compound; space group; system; functional; remark; result; expt.
(010)-oriented ScInN2 surface; No. 12; film thickness 4.8 Å; MACE-MPA-0 (machine-learned potential); -; surface energy 2.0 J/m²; -
(110)-oriented SnSiO4 surface; No. 141; film thickness 11.6 Å; DFT-r2SCAN; doubtful: it includes the strain energy of another functional's geometry; surface energy 1.4 J/m²; -
AuBr; P42/ncm; Pt substituting for Au, 6.25% Pt; DFT (LDA); doubtful; "net spin moment of the cell 0.219 μB; largest spin moment on one atom 0.084 μB"; -
simple cubic Ge; -; -; DFT-PBEsol; -; bulk modulus 79 GPa; Ge (Fd-3m): bulk modulus 77.2 GPa
(11-20)-oriented W2MoN3 surface; No. 187; film thickness 5.7 Å; DFT-PBEsol; -; "mean distance to the nearest neighbour 2.079 Å; distance between the film's outermost nuclei 4.117 Å; shortest distance between two atoms 2.041 Å"; -
WSiC2; No. 160; boron replacing silicon (B_Si), 1 in every 7 substituted; DFT-PBE; doubtful: it includes the strain energy of another functional's geometry; substitution energy 1.2 eV; -
(100)-oriented PtNiGe surface; No. 59; film thickness 9.8 Å; DFT-PBEsol; -; surface energy 1.4 J/m²; -
YTh3; No. 221; neutral missing thorium atom (V_Th), 32-atom cell, Th-rich growth conditions; DFT-PBEsol; -; defect formation energy 2.0 eV; -